Computed values

Formula, Space group, System, Functional, Remark, Result
amorphous In-Zn-O with In:Zn = 1:3, -, "O atom (of a hydroxyl; neighbours Zn at 2.04 Å (which has 4 O), Zn at 2.07 Å (4 O), In at 2.31 Å (6 O); H at 1.005 Å; 1.01 Å from the defect) at interstitial H (charge +1; as a hydroxyl; nearest metals Zn at 2.2 Å, Zn at 2.5 Å, In at 2.7 Å, In at 2.8 Å and Zn at 2.8 Å)", r2SCAN, "not checked against measurements; a learned potential made the glass; without the cell's charged background, about 0.2 eV higher per unit of positive charge; with the core hole its sign may differ", initial-state O 1s binding energy relative to the average for oxygen in the defect-free film 0.89 eV; defect-induced initial-state shift in the O 1s binding energy of the same atom 1.11 eV
gaseous BeCl2, -, name: beryllium dichloride, binary-encounter-Bethe (BEB) theory on G0W0 levels//ωB97X-D3(BJ), not checked against measurements, total ionization cross section at an incident electron energy of 200 eV 6.00 Å²; total ionization cross section at an incident electron energy of 500 eV 3.41 Å²; total ionization cross section at an incident electron energy of 1000 eV 2.04 Å²
CO adsorbed on amorphous Si3N4 with 4.3 F and 4.3 NH per nm², -, "coverage 0.86 per nm², intact", r2SCAN+rVV10, "not checked against measurements; one small patch, and a learned potential made the glass; the surface is metastable, as it has a lower form; at best metastable, as a reacted form is lower in r2SCAN+rVV10", "electronic adsorption energy ΔE_ads, exothermic negative -0.25 eV"
"SiOCN (amorphous, 11 at% H, model formula Si40O40N18C10H14)", -, "reaction Si-O + CH3OH → Si-OCH3 + H-O of one molecule with one Si-O bond, attack on Si bonded to 2 O and 2 C, cleaving one typical 1.64 Å bond to O that bridges 2 Si at 120°", transition-state theory on r2SCAN+rVV10, not checked against measurements; the glass is a bond-switching model; other bonds change too; the attacked bond doesn't fully break; no tunnelling or back reaction, base-10 logarithm of the ZPE-inclusive rate prefactor in s⁻¹ at 900 °C 10.3
amorphous 1:2:1 indium-gallium-zinc oxide, -, "Ga atom (neighbours O at 1.89, 1.90, 1.92, 1.93 and 1.94 Å; nearest metal Ga at 3.03 Å; 2.58 Å from the defect) at interstitial H (charge +1; as a hydroxyl; nearest metals Ga at 2.3 Å, Ga at 2.6 Å, In at 2.7 Å, Ga at 2.8 Å and In at 3.0 Å)", r2SCAN, such values missed their lab check; a learned potential made the glass, C_Q (e²qQ/h) of ⁷¹Ga 16.6 MHz; electric field gradient asymmetry parameter 0.08
m-HfO2, -, "substitutional Y impurity at the Hf site adjacent to a substitutional Y impurity at the Hf site (Y_{Hf}–Y_{Hf}), charge -1, spin 1/2, about C1 symmetry, nucleus: Hf with 7 O at 2.05 to 2.21 Å, 2.09 Å from the atom with the most spin", HSE06, "a lower, rearranged state exists; the isotropic part lacks core polarization", ¹⁷⁷Hf HFC principal value A_ii (lowest in magnitude) -20.4 MHz; intermediate-magnitude principal value of the ¹⁷⁷Hf hyperfine tensor -21.7 MHz; largest-magnitude principal value of the ¹⁷⁷Hf hyperfine tensor -23.4 MHz
"W-O scission by HOAc (aqueous, WO3 modeled as the cluster WO2(OH)-OWO2OH)", -, "alternative path (not the lowest found) with the incoming ligand adding to the metal first, 3 extra explicit waters, 1 M etchant", ωB97M-V/C-PCM//B3LYP-D4, "this method missed its lab check; the metal has fewer neighbors than in many solids, so may react far more easily than its film; the metal may hold too few waters; ωB97M-V's barriers on metals are below measured ones; forms with a further bridge, which can be much lower, were left out", activation free energy at 25 °C (largest rise from the reactants or any earlier minimum) 45.4 kJ/mol
α-cristobalite SiO2(101) at a hydroxyl coverage of 4.9 nm⁻² (one OH per silanol Si), -, "reaction Sn-O-H* + Zr(NMe2)4 → Sn-O-Zr(NMe2)3* + HNMe2 (next cycle's ligand exchange; following O-H* + SnCl4 → O-SnCl3* + HCl and then O-SnCl3* + H2O → O-SnCl2(OH)* + HCl and then O-SnCl2(OH)* + H2O → O-SnCl(OH)2* + HCl and then O-SnCl(OH)2* + H2O → O-Sn(OH)3* + HCl; the grafted Sn is bonded to one O and one OH of the surface), slab area 1.63 nm² per cell", HSE06-D3(BJ)//r2SCAN+rVV10 with a ωB97M-V cluster correction, not checked against measurements; the starting surface has a lower form, "E_ads before reaction (negative = bound) -2.74 eV; energy of the separated products relative to the separated reactants -2.00 eV; energy of the adsorbed products relative to the separated reactants, prior to desorption -3.28 eV; energy required to desorb the gaseous product 1.28 eV"
AlN, -, "substitutional Mg impurity at the Al site adjacent to a substitutional Si impurity at the Al site (Mg_{Al}–Si_{Al}), charge +1, spin 1/2, about C1 symmetry, nucleus: Al with 4 N at 1.86 to 1.91 Å, 1.9 Å from the atom with the most spin", DD-PBE0 on HSE06 geometries, -, spin-up minus spin-down electron count in the atom's Voronoi cell -0.003 electrons
Co, "P6_3/mmc, no. 194", "one helium atom captured by a single vacancy, FM order, CN(He–Co) = 12", r2SCAN on rescaled RPBE geometries, not checked against measurements; this functional tends to overestimate metals' moments, "binding energy of interstitial helium to the vacancy excluding ZPE (positive for attraction) 2.33 eV; vacancy trapping energy of interstitial helium (ZPE from RPBE, positive if trapping is favorable) 2.35 eV"
amorphous 1:3:6 indium-gallium-zinc oxide, -, "O atom (bonded to 1 In and 3 Zn at 1.95 to 2.16 Å), defect-free quenched configuration #5", r2SCAN, such values missed their lab check; a learned potential made the glass, oxygen-17 quadrupolar coupling C_Q 2.07 MHz; electric field gradient asymmetry parameter 0.73
hexagonal La2O3, P-3m1, "Cu on La's site, charge -1, spin 1/2, about Cs symmetry, nucleus: Cu with 4 O at 1.93 to 2.12 Å and 2 La at 3.20 Å, part of the defect and with the most spin", r2SCAN on HSE06 geometries, -, spin-up minus spin-down electron count in the atom's Voronoi cell 0.588 electrons
second transition state for Al–P bond cleavage in AlCl2(H2O)-PH2 (AlP cluster model) by H3PO4 in aqueous solution, -, "3 further explicit waters, etchant at 1 mol/L, a path on which the metal first binds the new group; at this point: Al-O forms", ωB97M-V/SMD//B3LYP-D4, the vibrations don't confirm a saddle, Wiberg bond order between the central Al and the leaving P 0.49; q_IAO(central Al) 1.09 e; intrinsic atomic orbital (IAO) charge of the departing phosphorus 0.23 e; Al-O Wiberg bond order (forming bond) 0.05
reaction SiH3CH3* → CH3* + SiH3* on Ni/Si-terminated NiSi(111) precovered with 0.6 iPr-dad per nm², -, "1.54 nm² cell, iPr-dad: 1,4-diisopropyl-1,4-diazabutadiene", rev-vdW-DF2, "a lower path, on which other bonds change too, may exist", "TS C···Si distance (bond cleavage) 2.21 Å; abs(ν_imag) at the TS, rigid slab 502 cm⁻¹; net charge on the adsorbate at the saddle point (Bader partitioning) -0.20 e; ΔZPE‡ (forward) -0.06 eV"
CH2OH on the TMM-covered Ru(10-15) surface (2.2 TMM nm⁻²), -, "1.35 nm² cell, tmm: trimethylenemethane", rev-vdW-DF2, this method missed its lab check on clean surfaces; the layer rearranges into a lower form than its reference; the search may have missed a lower arrangement of the layer, "E_form (ref. CH4(g), H2O(g), H2(g)) 0.76 eV; adsorption energy relative to that on the clean surface (positive = destabilized) 0.41 eV"
reactant complex of the gas-phase protolysis Rh(C2H4)2Cp + HBr → Rh(C2H4)2Br + CpH, -, singlet state, PW6B95-D3(BJ)//ωB97X-D3(BJ), not checked against measurements, "H_rel (298 K, separated reactants as zero) -28.8 kJ/mol"
surface reaction SiH3Cl_ad → SiH2Cl_ad + H_ad on Si-terminated TaSi2(10-12) in the presence of 9.2 coadsorbed Cl per nm², -, cell cross-section 1.53 nm^2, harmonic transition-state theory on optB88-vdW//rev-vdW-DF2, "the same calculation in rev-vdW-DF2 missed its lab check on clean surfaces' barriers; the surface itself rearranges; the layer rearranges into a lower form than its reference; the layer has a lower arrangement that the search missed; the barrier may be too high, as the path starts above the reactants' lowest state; counts from the reactant's rearranged layer; the top may be too high, as its layer is in a higher form than the reactant's; may include a further rebuilding of the surface; the layer is metastable", log10 of the forward rate coefficient in s⁻¹ at 200 °C -7.0; log10 of the forward rate coefficient in s⁻¹ at 300 °C -3.8; log10 of the forward rate coefficient in s⁻¹ at 400 °C -1.6
gaseous Mo(CO)4(OH2), -, name: aquatetracarbonylmolybdenum, binary-encounter-Bethe (BEB) theory on G0W0 levels//ωB97X-D3(BJ), not checked against measurements, Maxwell-averaged electron ionisation rate coefficient ⟨σv⟩ at T_e = 2 eV 1.4e-15 m³/s; Maxwell-averaged electron ionisation rate coefficient ⟨σv⟩ at T_e = 3 eV 7.1e-15 m³/s; Maxwell-averaged electron ionisation rate coefficient ⟨σv⟩ at T_e = 5 eV 3.4e-14 m³/s; Maxwell-averaged electron ionisation rate coefficient ⟨σv⟩ at T_e = 10 eV 1.5e-13 m³/s
bare (110) surface of NiAl, -, "ordered monolayer of the thiol C11H24S (R-SH → RS* + ½ H2, R = undecyl), 4.33 × 10¹⁴ molecules/cm², 1 per cell", rev-vdW-DF2, this kind of calculation missed its lab check, "monolayer thickness d between the uppermost atoms of the uncoated substrate and of the molecules, neglecting H 12.2 Å"
wurtzite GaN, P63mc, "interstitial Ir, charge +2, spin 1/2, about Cs symmetry, nucleus: Ir with 3 N at 1.74 to 2.18 Å and 4 Ga at 2.33 to 2.73 Å, part of the defect and with the most spin", HSE06, this charge is never the stable one, spin-up minus spin-down electron count in the atom's Voronoi cell 0.518 electrons; s contribution to the site's PAW-sphere spin magnetisation 0.055 electrons; p-orbital spin population in the atom's PAW sphere 0.006 electrons; d contribution to the site's PAW-sphere spin magnetisation 0.474 electrons; f component of the site's PAW-sphere spin magnetisation 0.001 electrons
orthorhombic Hf0.5Zr0.5O2(100)/amorphous SiO2 stack, -, "added N atom (bonded to 1 Si at 1.63 Å, 1 Hf at 2.05 Å and 1 Zr at 2.06 Å; 0.3 Å into the orthorhombic Hf0.5Zr0.5O2 from the interface) at an O vacancy with added N (charge -1; 0.3 Å into the orthorhombic Hf0.5Zr0.5O2 from the interface) in a stack", HSE06, one small model of the interface; the alloy is an ordered stand-in, "nitrogen partial atomic charge (IAO scheme, ground state) -1.01 e"
GaP, -, "substitutional Si impurity at the Ga site adjacent to a vacant Ga site (Si_{Ga}–Va_{Ga}), charge state +1, total spin 3/2, point group approx. Cs", PBEsol on HSE06 geometries, such values missed their lab check; the ground state is unsure; not a gapped ground state in this method; not corrected for spin contamination, D_SS 189 MHz; spin-spin ZFS parameter abs(E_SS) 0.00 MHz
amorphous 2:3:1 indium-gallium-zinc oxide, -, "O atom (bonded to 1 In and 2 Ga at 1.84 to 2.13 Å), defect-free quenched configuration #5", HSE06 on r2SCAN geometries, such values missed their lab check; a learned potential made the glass, oxygen-17 quadrupolar coupling C_Q 4.88 MHz
"third intermediate in the aqueous cleavage of the Si-O bond of Si-OH at a corner of the cube Si8O12, whose other corners bear H (a cluster model of SiO2) by water", -, "3 further explicit waters, in pure water, associative path; at this point: adduct", B3LYP-D4/C-PCM, -, distance between the central Si and the leaving O 1.960 Å
Al2Sc, "Fd-3m, no. 227", "freestanding NW (wire axis ∥ [110], D = 1.19 nm), 33-atom Al22Sc11 repeat unit", PBEsol on rescaled r2SCAN geometries, this method missed its lab check on elements' work functions, work function 3.91 eV
Ge, -, "substitutional Cr impurity (Cr_{Ge}), at the measured lattice, charge 0, spin 1, about Td symmetry, nucleus: Ge with 4 Ge at 2.44 to 2.45 Å, 4.01 Å from the atom with the most spin, mean of 12 alike", DD-PBE0 on HSE06 geometries, may be spin-contaminated, spin-up minus spin-down electron count in the atom's Voronoi cell -0.012 electrons
reaction ZrCpCl* → ZrCl* + (Cp)* on Al-terminated D023-ZrAl3(110), -, -, r2SCAN+rVV10//rev-vdW-DF2, the same calculation in rev-vdW-DF2 missed its lab check; a much lower path may exist; DFT didn't follow the whole path, E_a from the adsorbed reactant 1.88 eV
"ZnO (hexagonal, P63mc) with 6.25% As occupancy on the Zn site (2.6×10²¹ cm⁻³)", -, "neutral dopant superlattice, lattice fixed at the undoped r2SCAN value, C_s site, without SOC", r2SCAN, "not checked against measurements; the mass is rough, as the band is strongly mixed", "doped-to-undoped band velocity ratio at the Fermi surface, corrected for supercell band folding 0.85"
Ti5Si3, "P6_3/mcm, no. 193", diffusion of interstitial Fe, RPBE on r2SCAN geometries, -, local magnetic moment on Fe in the transition state 1.09 μ_B
oxygen-vacancy–fluorine complex near the interface of an amorphous SiO2 film on amorphous InGaZnO4, -, "d_int = 5.6 Å (in a-SiO2, from interface #1)", HISS, one site in one model; a lower state of another sort isn't counted; not checked against measurements, "energy released on binding a free F atom, with the Fermi level at the valence-band maximum of amorphous InGaZnO4 3.11 eV; detachment energy of fluorine as a free atom when the Fermi level lies at midgap of amorphous InGaZnO4 4.89 eV; binding energy E_b referenced to an isolated F atom, positive for a bound state, for the Fermi level at the conduction band minimum of amorphous InGaZnO4 6.67 eV"
NO on CO/Rh(111) at a precoverage of 9.9 CO/nm², -, cell cross-section 1.01 nm^2, rev-vdW-DF2, -, net charge of the adsorbed species by Bader analysis -0.38 e; ΔWF on adsorption -0.09 eV; highest harmonic vibrational frequency of the adsorbate 1542 cm⁻¹
"Sn at the Ru/TiN coincidence phase boundary, (0001) plane of Ru against the Ti-terminated (111) plane of TiN", -, "most compressed Ru site substituted (one solute per 1.01 nm²), 16:13 commensurate cells, misorientation 13.9°, TiN strains 0.3% and 0.3%", r2SCAN, "not checked against measurements; an idealized interface, with no sites tried inside the TiN", segregation energy from substitutional solution in bulk ruthenium (negative when the solute is bound) -0.06 eV